{"compound": "CoTe", "space_group": "P63/mmc", "system": "lattice fixed to that of RhTe", "method": "GGA-PBEsol", "mean nearest-neighbour distance [Å]": 2.705, "avg. NN distance at the Co site (8 neighbors) [Å]": 2.728}
{"compound": "Ti2RuAl", "space_group": "P4/mmm", "system": "lattice fixed to that of Ti2RuCu", "method": "GGA-PBEsol", "mean nearest-neighbour distance [Å]": 2.612, "avg. NN distance at the Al site (8 neighbors) [Å]": 2.674}
{"compound": "PtCu", "space_group": "P-6m2", "system": "lattice fixed to that of AlCu", "method": "GGA-PBEsol", "mean nearest-neighbour distance [Å]": 2.566, "avg. NN distance at the Pt site (12 neighbors) [Å]": 2.660}
{"compound": "SrPd", "space_group": "Cmcm", "system": "lattice fixed to that of LaPd", "method": "GGA-PBEsol", "mean nearest-neighbour distance [Å]": 2.920, "avg. NN distance at the Sr site (7 neighbors) [Å]": 3.092}
{"compound": "K4CdSb2", "space_group": "R-3m", "system": "on the lattice of K4CdAs2", "method": "r²SCAN", "mean nearest-neighbour distance [Å]": 3.057, "mean distance between the Sb site and its first-shell neighbors [Å]": 2.595}
{"compound": "hcp Cd", "system": "sheared by +3% between the [0001] and [11-20] axes", "method": "GGA-PBEsol", "mean nearest-neighbour distance [Å]": 2.967, "shortest center-to-vertex distance in the Cd coordination polyhedron [Å]": 2.967, "longest Cd bond length in the first coordination shell [Å]": 3.273}
{"compound": "calcite CaCO3", "space_group": "R-3c", "system": "+1.6% biaxial strain in the (0001) plane, other dimensions held", "method": "GGA-PBEsol", "mean nearest-neighbour distance [Å]": 1.515, "shortest center-to-vertex distance in the O coordination polyhedron [Å]": 1.298, "longest O bond length in the first coordination shell [Å]": 1.298}
{"compound": "BaFCl", "space_group": "P4/nmm", "system": "lattice fixed to that of SrFCl", "method": "GGA-PBEsol", "mean nearest-neighbour distance [Å]": 2.673, "avg. NN distance at the Ba site (4 neighbors) [Å]": 2.525}